amorphous multicomponent oxide with In, Ga and Zn cations in a mole ratio of 1:1:2, In atom (bonded to 4 O and 1 H; to 5 O without the defect; 2.30 Å from the defect) at an O vacancy holding one H (charge +1; as H on metal; the missing O was bonded to 2 In and 2 Zn; nearest metals Zn at 1.8 Å, In at 2.1 Å, In at 2.3 Å, Zn at 2.5 Å and In at 3.1 Å) by HSE06 on r2SCAN geometries (remark: such values missed their lab check, which had only other elements; a learned potential made the glass) => ¹¹⁵In quadrupolar coupling constant C_Q -292 MHz
Ir(111) (clean surface), C atom (bonded to H and 2 C, and to Ir of the surface) of intact adsorbed acetylacetone (enol), at a coverage of 0.98/nm² by RPBE ΔSCF on r2SCAN+rVV10 geometries (remark: not checked against measurements) => core-level C 1s binding-energy shift (relative to C bonded to H and 2 C in gaseous Hacac, after adding the adsorbate-free surface's work function) -0.48 eV
reduced-density amorphous InGaZnO4 (ρ = 5.24 g cm⁻³), Ga atom (bonded to 4 O; 3.27 Å from the defect) at an O vacancy holding one H (charge -1; as H on metal; the missing O was bonded to 1 Ga and 2 Zn; nearest metals Zn at 1.3 Å, Zn at 1.6 Å, Ga at 1.7 Å, In at 3.1 Å and Zn at 3.5 Å) by HSE06 on r2SCAN geometries (remark: such values missed their lab check; a learned potential made the glass; metals trap two of the electrons, and in HSE06 such forms are almost never as stable as charge +1) => nuclear quadrupole coupling constant C_Q of ⁷¹Ga 17.4 MHz
HCl adsorbed on the bare a-HfO2 surface (a = amorphous), non-dissociative adsorption, θ = 0.84 nm⁻² by RPBE-D3//r2SCAN+rVV10 (remark: not checked against measurements; one small patch, and a learned potential made the glass; at best metastable, as a reacted form is lower in r2SCAN+rVV10) => adsorption energy, negative when adsorption is favourable -0.41 eV
free pair of neutral lithium and cobalt atoms, zero of energy at infinitely separated atoms, lowest electronic state obtained by scalar-relativistic CCSD(T) (remark: not checked against measurements) => interatomic potential at 0.3 Å 706.3 eV, interatomic potential at 0.35 Å 475.6 eV, interatomic potential at 0.4 Å 332.9 eV, interatomic potential at 0.45 Å 241.0 eV, interatomic potential at 0.5 Å 179.1 eV, interatomic potential at 0.6 Å 103.2 eV
amorphous In-Ga-Zn oxide (In:Ga:Zn = 5:1:3), O atom (bonded to 2 In and 2 Zn; 2.99 Å from the defect) at interstitial H (charge -1; as H on metal; nearest metals In at 1.8 Å, Ga at 2.0 Å, Ga at 2.6 Å, Zn at 2.8 Å and In at 3.4 Å) by r²SCAN (remark: such values missed their lab check; a learned potential made the glass; usually not the lowest form at this charge) => ¹⁷O C_Q -2.64 MHz, EFG asymmetry parameter η 0.27
O vacancy in the vicinity of the a-InGa3Zn2O8/a-Al2O3 interface, 1.1 Å into the amorphous InGa3Zn2O8 from interface 1, total charge 0, reaction: the O vacancy + H2 → 2 H on its cations by r2SCAN+rVV10 (remark: one path at one site in one model; not checked against measurements) => initial-state energy relative to the isolated neutral site and gas-phase H2 0.30 eV, transition-state energy, E_TS, with the bare neutral site and H2 in the gas phase as the energy zero 0.87 eV, final-state energy relative to the isolated neutral site and gas-phase H2 -0.53 eV
the aqueous reaction H2O + Zr(OH)3(OZrF(OH)2) → ZrF(OH)3 + Zr(OH)4, undissociated molecules at 1 mol/L in pure water, no explicit solvent by PBE0-D3(BJ)/SMD//B3LYP-D4 (remark: checked against only a few measurements) => G(products) − G(reactants) at 25 °C 8.4 kJ/mol
the reaction CH3CH(CH3)NCHCNCH(CH3)CH3* → CH3CH(CH3)NCCHNC(CH3)CH3* + H* on Co/Si-terminated CoSi(100) by rev-vdW-DF2 (remark: not checked against measurements) => ΔE_rxn (species adsorbed separately) 0.49 eV
transition structure for formation of InH(CH3)2 and Si(CH3)4 via gas-phase ligand exchange of In(CH3)3 with SiH(CH3)3, S = 0 pathway by ωB97X-D3(BJ) => forming Si–C bond length 2.38 Å, Mayer bond order of the forming Si-C bond 0.49
gas-phase dissociative ionization e⁻ + SnHMe → SnMe⁺ + H + 2 e⁻ by r2SCAN-D4//ωB97X-D3(BJ) (remark: not checked against measurements) => thermochemical reaction threshold ΔE(0 K) 9.40 eV
free-standing Hf0.5Zr0.5O2 slab (parent phase: polar orthorhombic Pca21, orientation: (101), cation layers: 8), polarized along c, alternating planes of hafnium and zirconium, F⁻ attached to the positive face and fluorine substituted for oxygen on the negative face, 1 of each per 37 Å² by r2SCAN+rVV10 (remark: not checked against measurements) => CN_eff (cation layer 1 from the polarization's positive face) 5.1, CN_eff (cation layer 2 from the polarization's positive face) 6.6, CN_eff (cation layer 3 from the polarization's positive face) 6.8, CN_eff (cation layer 4 from the polarization's positive face) 6.7, CN_eff (cation layer 5 from the polarization's positive face) 6.7, CN_eff (cation layer 6 from the polarization's positive face) 6.8
(0001) face of 4H-SiC with a single hydrogen atom on every outermost silicon, reaction Si-H* + HfCl4 → Si-Cl* + HfHCl3, at a gas pressure of 10 Pa, in a 0.98 nm² simulation cell by transition-state theory on ωB97M-V//r2SCAN+rVV10 (remark: r2SCAN+rVV10 missed its lab check on sticking probabilities; on the hexagonally stacked one of this polytype's two terraces) => activation energy for reaction out of the adsorbed state from the Arrhenius equation at 250 °C 1.58 eV, log10[k(250 °C)/s⁻¹] for the adsorbed precursor state reacting -3.5, base-10 logarithm of the reactive sticking coefficient, 250 °C -16.8
Mo (Im-3m), freestanding 0.22-nm-thick (110)-oriented thin film, 1 ML, T = 300 K, I ∥ [1-1-1] by PBEsol + non-self-consistent spin-orbit coupling on rescaled r2SCAN geometries (remark: not checked against measurements; the relaxation wasn't fully converged; functionals differ widely on its moments) => ballistic conductance per unit width G/W 10.3 G₀/nm, ballistic electrical conductance divided by cross-section area 3.59 ×10¹⁵ S/m², area-normalized ballistic conductance relative to bulk 2.81, (σ/τ)/(σ/τ)_bulk at equal constant τ 2.22
grain boundary diffusion of Pd along the Σ7 (321)[-111] symmetric tilt boundary in fcc Au by PBEsol (remark: the same calculation in r2SCAN missed its lab check) => relative stability of substitutional Pd (energy above the lowest-energy Pd state there) 0.00 eV, E(Pd_Au + V_Au pair) − E(most stable Pd state there) 0.37 eV, energy difference between the Pd interstitial or interstitialcy and the most stable state of Pd there 0.73 eV
gaseous InHI, name: hydridoiodoindium by ωB97M-V without VV10//ωB97X-D3(BJ) => magnitude of the dipole moment 2.23 D
pseudomorphic Hf on Ta(100) by PBEsol (remark: the same calculation in r2SCAN+rVV10 missed its lab check on wetting) => wetting energy per atom for monolayer 1 (relative to unstrained bulk metal, negative if wetting is favorable) -0.67 eV, energy per atom to add ML 2, referenced to strain-free bulk metal 0.29 eV, energy per atom to add ML 3, referenced to strain-free bulk metal 0.07 eV, areal energy cost of depositing the first monolayer from the bulk metal (negative if favorable) -1.00 J m-2, E_b per atom at 1 ML vs. free atoms (positive = bound) 7.73 eV, energy per atom to bury the first monolayer beneath the top substrate layer 1.17 eV
Heusler Ni2ZnGe, r2SCAN-relaxed structure by r2SCAN + spin-orbit coupling + Boltzmann transport with a constant mean free path (remark: not checked against measurements) => transverse orbital magnetoresistance Δρ/ρ at Bλ = 100 T nm (averaged over three axes) 0.45 %, transverse orbital magnetoresistance Δρ/ρ at Bλ = 1000 T nm (averaged over three axes) 15 %, longitudinal orbital MR ratio [ρ(B) − ρ(0)]/ρ(0) at Bℓ = 100 T nm, three-axis mean 0.12 %, longitudinal orbital MR ratio [ρ(B) − ρ(0)]/ρ(0) at Bℓ = 1000 T nm, three-axis mean 5.5 %
wurtzite AlN alloyed with La at 8.33% of the cation sites, (0001) layer biaxially strained by +2%, one quasi-random Al44La4N48 structure, one polar domain by r²SCAN (remark: not checked against measurements) => e33 1.86 C m⁻², e31 -0.45 C m⁻², e15 -0.28 C m⁻², effective thin-film piezoelectric coefficient e31,f -1.10 C m⁻²
Al3Lu (Pm-3m), Lu_Al-V_Al pair by PBEsol (remark: the same calculation in r2SCAN missed its lab check on diffusion in compounds) => migration energy barrier 1.17 eV, activation energy for diffusion (formation + migration), stoichiometric crystal at 300 °C 4.40 eV
beta-Si3N4, C_Si-H_i associate, charge -1, Cs symmetry, local vibrational mode: the highest of 4 found about its light atoms, mainly a stretch of C-H by PBEsol at r2SCAN's lattice (remark: the defect has a further local mode, which wasn't calculated) => ω_harm 2905 cm-1
bare NiAl(110), C atom (bonded to O and S, and to 2 Ni of the surface) of intact adsorbed COS, coverage 1.08 per nm² by r2SCAN ΔSCF on r2SCAN+rVV10 geometries (remark: its lab check passed, but had no case like this; at best metastable, as a reacted form is lower) => BE(C 1s) relative to the Fermi edge with single-line experimental calibration 285.47 eV
gas-phase dissociation GaBr3(thf)⁺ → GaBr3⁺ + THF, thf: tetrahydrofuran by ωB97M-V//ωB97X-D3(BJ) (remark: not checked against measurements) => ΔE of dissociation at 0 K 2.28 eV
SiBrCl2(a) → SiCl2(a) + Br(a) on the Si-terminated (110) face of Mo5Si3 by harmonic transition-state theory on rev-vdW-DF2 (remark: this method missed its lab check on barriers) => base-10 logarithm of the forward reaction rate constant in s⁻¹ at 200 °C 10.5, base-10 logarithm of the forward reaction rate constant in s⁻¹ at 300 °C 10.9, base-10 logarithm of the forward reaction rate constant in s⁻¹ at 400 °C 11.1, log10 of the site-normalized backward rate constant in s⁻¹ at unit coverages, 300 °C 1.9
AuBe5 (F-43m), r2SCAN-relaxed structure by LAK => Sharvin conductance per unit area through the (001) plane 0.572 ×10¹⁵ S/m², Sharvin conductance per unit area through the (110) plane 0.557 ×10¹⁵ S/m², Sharvin conductance per unit area through the (111) plane 0.555 ×10¹⁵ S/m²
initially bare Si0.5Ge0.5(100), with buckled dimers (p(2×2)), after adsorbing 8.2 Br per nm², removal of one surface atom as GeBr(g), 1.23 nm² cell by r2SCAN+rVV10 (remark: not checked against measurements; a rebuilt layer, which a real surface needn't reach; an upper bound; one random arrangement of the alloy) => ΔE_rem (minimum over sites found, any ligands supplied by the surface) 3.54 eV
dissociation of adsorbed HCO into adsorbed CO and H on Pt(111) by optB88-vdW//rev-vdW-DF2 (remark: not checked against measurements) => ΔE_rxn (species adsorbed separately) -0.87 eV
reaction Ta(CH3)3Cl2(g) + 2 SiH3N(CH3)2(g) → TaSi2(s) + 2 CH3NCH2(g) + 3/2 H2(g) + 3 CH4(g) + 2 HCl(g) by optB88-vdW//rev-vdW-DF2 (remark: this method missed its lab check, putting depositions too far uphill) => ZPE-uncorrected reaction energy (electronic energies only) 0.95 eV, Gibbs free energy of reaction at 200 °C and 1 bar partial pressure of each gas -2.28 eV, Gibbs free energy of reaction at 300 °C and 1 bar partial pressure of each gas -2.90 eV, Gibbs free energy of reaction at 400 °C and 1 bar partial pressure of each gas -3.52 eV
gas-phase dissociative ionization e⁻ + AlMe3 → AlMe2 + CH3⁺ + 2 e⁻ by CCSD(T)//ωB97X-D3(BJ) (remark: not checked against measurements) => thermochemical reaction threshold ΔE(0 K) 13.35 eV
amorphous carbon-doped silicon oxide (SiCOH) with a methyl/Si molar ratio of two thirds (represented by Si27C18O45H54), one Ar atom, bottleneck geometry for a single cell: centre to nearest atom of the empty glass 1.14 Å, shortest guest–glass separation Ar···H 2.66 Å by rev-vdW-DF2 on r2SCAN+rVV10 geometries (remark: not checked against measurements; the glass is a bond-switching model) => E_a for permeation (highest transition state on the easiest route through the glass vs. the free gas) 0.75 eV, activation energy for diffusion, from the most stable site to the top of the easiest path through the glass 0.88 eV
SiO2 glass with six Si atoms per OH group (represented by Si36O75H6), reaction Si-O + H2 → Si-H + H-O of one molecule with one Si-O bond, one scissile bond of 1.64 Å selected for a low-lying transition state, with 4 O around the target Si and 2 Si around the leaving O, whose other bond is at 120° to it by r2SCAN+rVV10 (remark: the glass is a bond-switching model) => zero-point energy correction to the pre-reaction complex energy (relative to the free gas and the empty glass) 0.05 eV, zero-point energy correction to the transition-state energy relative to the free gas and the empty glass 0.11 eV, ZPE-corrected minus uncorrected reaction energy (both measured from the free gas and the empty glass) 0.24 eV
clean NiSi(010) (Pnma setting, b the shortest axis), surface Ni atom (bonded to 4 Si, and to C of the adsorbate; level with the adsorbate-free surface's top heavy atom) beside reacted EtCOOH (split into C3H5O (on Ni and Si) and OH (on Si)), at a coverage of 0.89/nm² by RPBE ΔSCF on r2SCAN+rVV10 geometries (remark: its lab check passed, but had no case like this; the thin slab distorts; the surface is metastable, as it has a lower form; its calibration, in a metal, may not carry over; other products may be lower) => BE(Ni 2p3/2) relative to the Fermi edge with single-line experimental calibration 852.95 eV